Computed values

formula & space group & method & remark & result \\
\hline
PrCd (100) on a PbZrO$_3$ (001) substrate & - & r2SCAN+rVV10 & this method failed a lab check: work of separation & separation work 2.24 J/m² \\
ZnMgS$_2$ & Pna2$_1$ & HSE06 & - & HSE06 minimum same-k energy spacing from the lowest conduction band to the next near the conduction band minimum (up to 5 eV) 0.98 eV \\
YGe (111) deposited on Ca$_4$As$_2$O (001) & - & r2SCAN+rVV10 with HSE06 band edges & this method failed a lab check: a barrier's change between two metals on one substrate & Schottky barrier height for electrons 0.541 eV; Schottky barrier height for holes 1.32 eV \\
Co$_3$Al electrode on a-Al$_2$O$_3$ & - & r²SCAN & a learned potential made the glass; this method failed a lab check: effective work function on HfO₂ & effective metal work function 4.02 eV \\
Al (110) on a Mg$_2$V$_2$O$_7$ (001) substrate, fit 3 & - & r2SCAN+rVV10 & - & shortest distance across the interface 1.76 Å; interfacial dipole energy -0.225 eV \\
BaPdS$_2$ (010) on a GaGeTe (0001) substrate & - & r2SCAN+rVV10 & - & separation work 0.311 J/m²; shortest distance across the interface 3.52 Å; interfacial dipole energy -0.678 eV \\
CdSe$_{0.5625}$S$_{0.4375}$/Ga$_{0.875}$In$_{0.125}$Sb heterojunction on a (110) InAs substrate & - & HSE06 + spin-orbit coupling & this method failed a lab check: barrier for electrons & CBO (Ga0.875In0.125Sb − CdSe0.5625S0.4375) 0.643 eV \\
RhTe$_2$ contact to monolayer HfSe$_2$ & - & r2SCAN+rVV10 & - & unrelaxed separation energy per unit area 0.279 J/m²; interlayer spacing at the contact 3.40 Å; contact work function 5.20 eV; VL shift on addition of the two-dimensional layer -0.107 eV \\
Cu$_2$GeTe$_3$ (010) deposited on tetragonal GeO$_2$ (110), fit 2 & - & r2SCAN+rVV10 with HSE06 band edges & this method failed a lab check: a barrier's change between two metals on one substrate & Schottky barrier height for electrons 0.0192 eV; Schottky barrier height for holes 3.73 eV \\
amorphous Be0.7Si0.3O1.3 on 4H-SiC & - & r2SCAN with hybrid band edges & a learned potential made the glass; this method failed a lab check: barrier for electrons & conduction band offset (CBO, Be$_{0.7}$Si$_{0.3}$O$_{1.3}$ relative to 4H-SiC) 2.31 eV \\
BaF$_2$ (110) on a c-BN (110) substrate & - & r2SCAN+rVV10 & - & separation work 0.827 J/m²; shortest distance across the interface 1.48 Å; interfacial dipole energy -2.60 eV \\
ZnPdF$_6$ (0001) on an AgCoO$_2$ (0001) substrate & - & r2SCAN+rVV10 & - & separation work 1.81 J/m²; shortest distance across the interface 2.14 Å; interfacial dipole energy 4.37 eV \\